Computed values

LaZr2Sn in Cmcm, orthorhombic by DFT-PBEsol => bulk elastic modulus 65 GPa
BiAlTe3(010) surface in P2_1/m, monoclinic, 16.6 Å film by MS0 => ionisation energy 5.28 eV
Pt3Ag5 in R-3m, neutral H interstitial, 32-atom cell, Pt-rich by DFT-PBEsol (remark: doubtful) => E_f -0.15 eV
Ta8W(100) surface in I4/mmm, tetragonal, 4.9 Å film by EAM (force field) => surface formation energy 2.35 J m⁻²
Mo2CoNi2Si4(10-10) surface in P-3m1, trigonal, 6.5 Å film by DFT (LDA) => workfunction 4.97 eV
MgLuAlO4(11-20) surface in R3m, rhombohedral, 6.7 Å film by optB88-vdW (remark: doubtful: it includes the strain energy of another functional's geometry) => surface formation energy 1.44 J m⁻²
Ru2Co2NiAl5, film with its surfaces parallel to the (11-20) planes, about 8 Å thick (on the ordered crystal's own axes), with Si for the outermost Al by DFT-HSE06 (remark: doubtful) => workfunction 4.86 eV
Na4H4Cl5F3 in Cm, monoclinic by r2SCAN+D3(BJ) => computed bandgap 5.54 eV
W2C (tungsten semicarbide) in P-31m, trigonal, indium substitutional on tungsten, 1 in 18 by rev-vdW-DF2 => density of states N(E) averaged over approximately E_F ± 0.4 eV 0.507 states/eV per atom
RbKC2 in Pnma by DFT-r2SCAN => E_form 0.09 eV/atom
CdInPSe in R3m, (11-20) surface, 10.5 Å film by DFT (LDA) => electron affinity (EA) 4.61 eV
Sb2S3 (antimony(III) sulfide) in P2_1/c, monoclinic, silicon substitutional on antimony (site 1 of 2), 1 in 16 by DFT (LDA) => net magnetic moment of the simulation cell (spin only) 1 μ_B, largest on-site spin moment 0.205 μ_B
Zr3NbN4 in R-3m, (11-20) surface, 6.4 Å film by DFT-HSE06 => density of states N(E) averaged over approximately E_F ± 0.2 eV 0.358 states/eV per atom
Pd5Te in Cmmm, orthorhombic by r2SCAN+SOC => density of states N(E) averaged over approximately E_F ± 0.2 eV 0.656 states/eV per atom
CuFeBr3I in P1, S substituting for Br (site 2 of 3), 1 in 12 by DFT-HSE06 (remark: doubtful) => computed largest energy gap near the Fermi level 1.294 eV
Ba3Pd7In2 in C2/m, monoclinic, zinc substitutional on indium, 1 in 6 by PET-OMAD-S (machine-learned potential) => substitutional energy -0.06 eV